Calculated properties

crystal	space group	theory	remark	energy relative to the composition-weighted average of Cu₂In₂S₃Te and Cu₂Sc₂S₃Te in their C2 forms [meV per atom]
Cu2ScInS3Te	P1	PET-OMat-S (machine-learned potential)	doubtful: the cell and its end members may not have kept one structure	31.88